{"formula": "Lu₂InGaN₄", "sg": "Amm2, orthorhombic", "xc": "DFT-PBEsol", "θD from the mean sound velocity [K]": 307.5}
{"formula": "RbBrF₂", "sg": "R3̄m, rhombohedral", "xc": "PBEsol+D3(BJ)", "conduction-band effective mass [m_0]": 1.05}